First-principles data

When a Na dopant on a Mg site next to a Li dopant on a Mg site in periclase (MgO) (charge 0, spin 1, about C2v symmetry, nucleus: O with 5 Mg at 2.07 to 2.13 Å and 1 Li at 2.11 Å, 3.02 Å from the atom with the most spin, mean of 2 alike) is calculated with PBEsol on HSE06 geometries (remark: HSE06, which gave the structure, may spread the hole too far), the ¹⁷O hyperfine coupling (A_xx + A_yy + A_zz)/3 is -2.15 MHz, the ¹⁷O anisotropic hfi parameter (A∥ − a)/2 is -5.14 MHz, the ¹⁷O quadrupolar coupling constant C_Q is -1.10 MHz and the N↑ − N↓ in the atom's Voronoi cell is 0.098 electrons.
When randomly placed interstitial O atoms in Si2Ti [Cmcm, no. 63] (12.1 per 100 lattice sites) is calculated with r2SCAN on PBEsol geometries (remark: the interstitials may not be on their most stable site; a cell changed shape, which a film might not allow), the energy change per interstitial if started instead on the site found by a later DFT search is 0.05 eV.
We ran rev-vdW-DF2 on the reaction Si3H8* → SiH3SiHSiH3* + H* on Si-terminated Mo3Si(110) precovered with 5.9 I per nm² (1.35 nm² cell) (remark: this method missed its lab check on clean surfaces' barriers; an adsorbate has partly split; the layer rearranges into a higher form than its reference, and a lower one may exist) and found that its reverse reaction barrier with respect to separately adsorbed products is 0.41 eV.
We ran r2SCAN meta-GGA on a substitutional Ta impurity in Os [P63/mmc, no. 194] and found that its net Bader charge of tantalum is 1.54 e, its μ(Ta) is 0 Bohr magnetons, its defect relaxation volume is 3.4 Å3 and its shortest tantalum-osmium distance is 2.70 Å.
When an O atom (bonded to 2 Ga and 1 Zn; 3.48 Å from the defect) at interstitial H (charge -1; as a hydroxyl; nearest metals Zn at 2.4 Å, Ga at 2.5 Å, Ga at 2.6 Å, Zn at 2.6 Å and Ga at 2.9 Å) in amorphous Ga-Zn oxide (Ga:Zn = 1:1) is calculated with r2SCAN meta-GGA (remark: such values missed their lab check; a learned potential made the glass; metals trap two of the electrons), the ¹⁷O QCC (C_Q) is 5.34 MHz and the quadrupolar asymmetry is 0.78.
We ran rev-vdW-DF2 on r2SCAN+rVV10 geometries on the reaction Sn-O + NH3 → Sn-NH2 + H-O of one molecule with one Sn-O bond in ZnSnO3 in non-crystalline form (mean over 3 typical bonds) (remark: barely checked against measurements; a learned potential made the glass; probably about 0.2 eV too low, to judge by coupled cluster on molecules; the search is unsure in glasses with a metal; at some sites the attacked bond doesn't fully break; a higher saddle may lie on the way; at some sites the energy may include a settling of the glass; at some sites it includes a lasting rearrangement of the glass) and found that its ΔE‡ (relative to the separated gas molecule and glass) is 2.56 eV.
We ran r2SCAN meta-GGA on the Cl-F pair (Cl off-centre on a vacant Ru site and F off-centre on a vacant Ru site) in Ru [P63/mmc, no. 194] (96-site supercell, 4.37 Å apart, on lattice sites 4.27 Å apart, sharing no host neighbours, Cl beside 3 Ru, F beside 3 Ru) (remark: this method missed its lab check on indium's pairs in Cu and Ag; may include binding to the vacancies beside the guests) and found that its binding energy (positive for attraction) is 0.035 eV.
We ran PBEsol on r2SCAN+rVV10 geometries on a slab of Pca2_1 Hf0.5Zr0.5O2(111) in contact on both sides with the (111) surface of short-circuited rhodium electrodes (6 cation planes thick, ordered alloy, fcc Rh strained to fit the film, abrupt single-domain model, polarization counted from cubic fluorite, with 1 O added for each outermost cation at its top interface, polarized away from the top interface) (remark: not checked against measurements) and found that its electron barrier shift ΔΦ_e at the upper interface (nonstoichiometric minus stoichiometric) is 0.62 eV.
When an O atom (bonded to 1 In, 2 Ga and 1 Zn; 3.50 Å from the defect) at interstitial H (charge -1; as a hydroxyl; nearest metals In at 2.4 Å, Ga at 2.5 Å, In at 2.8 Å, In at 2.8 Å and In at 3.2 Å) in amorphous In-Ga-Zn oxide (In:Ga:Zn = 2:1:1) is calculated with HSE06 on r2SCAN geometries (remark: such values missed their lab check; a learned potential made the glass; it may ionize in a larger cell; metals trap two of the electrons, and in HSE06 such forms are almost never as stable as charge +1; includes a lasting rearrangement of the glass), the ¹⁷O QCC (C_Q) is 2.48 MHz.
When an additional Ar atom in a-WN (mean over cells, without zero-point energy) is calculated with PBEsol on rescaled r2SCAN geometries (remark: not checked against measurements; leaves out a cell with no converged saddle; for H in metallic glasses such barriers are mostly above the measured ones; a learned potential made the glass), the activation energy for argon permeation per atom, relative to the gas is 8.98 eV.
When the ligand transfer O* + SiF4 → O-SiF3* + F*, which hands F to a top Zn atom (originally bonded to 3 O) on bare wurtzite ZnO(10-10) (1.34 nm² cell) is calculated with RPBE//r2SCAN+rVV10 (remark: not checked against measurements; a higher saddle may lie on the way; the saddle covers only a later part of the step; the saddle covers only part of the step), the activation energy of the reverse reaction is 0.08 eV.
We ran DD-PBE0 on the F_O defect in amorphous InGaZnO4 with a low mass density of 5.53 g cm⁻³ (remark: a learned potential made the glass; not checked against measurements; some of the neutral vacancies are shallow in r2SCAN, and may ionise in a larger cell) and found that its standard deviation over sites of the Fermi level, counted upwards from the conduction band minimum, at which the ion takes two electrons and parts into a neutral O vacancy and a distant ion (charge +1) is 0.20 eV.
We ran r2SCAN+rVV10 on the band of the wag of H bonded to Mo and Si (one mode per cell) at the reacting site after the step SiH3* → SiH2* + H* (earlier: SiH4 dissociates at its bond to H) on Mo(110) (clean) (1.1 nm² cell) (remark: such values missed their lab check in r2SCAN+rVV10; the product may have lower forms) and found that its ν̃_harm is 302 1/cm and its harmonic frequency with H replaced by D is 226 1/cm.
We ran harmonic transition-state theory on RPBE//rev-vdW-DF2 on CH3N* → CH3* + N* on Al/Cu-terminated θ-CuAl2(101) and found that its log10 of the forward rate constant in s⁻¹ at 200 °C is -9.0, its log10 of the forward rate constant in s⁻¹ at 300 °C is -5.1 and its log10 of the forward rate constant in s⁻¹ at 400 °C is -2.3.
We ran ωB97M-V/SMD//B3LYP-D4 on the hydrolytic cleavage of the Si–N bond of Si(NH2)2-NH in the cyclic silicon nitride cluster Si(NH2)2NH(SiH2NH)3 by aqueous acid (H3O⁺) (3 further explicit waters, etchant at 1 mol/L, an alternative to the lowest path found, associative path) (remark: this method missed its lab check; ωB97M-V's Si-N barriers are far below those from measured etch rates) and found that its ΔG‡ at 25 °C (maximum rise in G from the reactants or any prior minimum) is 70.3 kJ/mol.
We ran harmonic transition-state theory on RPBE//rev-vdW-DF2 on the dissociation of adsorbed Al(CH3)2Cl into adsorbed Al(CH3)Cl and CH3 on the Al/Ir-terminated IrAl(110) surface bearing 2.9 PF3 per nm² (1.02 nm² cell) (remark: the saddle has no imaginary mode on a rigid slab; may be too fast, as any rise to the separated fragments isn't counted) and found that its log10 of the reactive uptake coefficient at 300 °C, excluding site blocking by the layer is -8.2.